First-principles data

| Formula | System | Method | Remark | Reverse barrier [eV] |
|---|---|---|---|---|
| otherwise bare Si(001)-(2×1) strained +1.5% in plane | reaction SiH2Cl* → SiHCl* + H* (decomposition of an adsorbed fragment; the group's H moves to a surface Si atom that is two bonds from its site) at the two atoms of one dimer (Si-SiH2Cl and Si-Cl), A = 2.44 nm² per surface cell | HSE06-D3(BJ)//r²SCAN+rVV10 | r2SCAN+rVV10 missed its lab check on barriers; a bare dimer is flat rather than buckled in some state; a ligand bridges two atoms, which the equation doesn't show; a spin crossing wasn't calculated; a state may be no true minimum; its electronic state is in doubt; on this stretched face a flat dimer may be lower; the reference surface relaxed to a lower form | 0.84 |